DFT results

1. ordered In$_{0.5}$Al$_{0.5}$P (R3m): vdW-DF-cx CBM effective mass 0.37 m0
2. Na2PtO6 (R-3): GGA-PBEsol (remark: doubtful) CBM effective mass 0.94 m0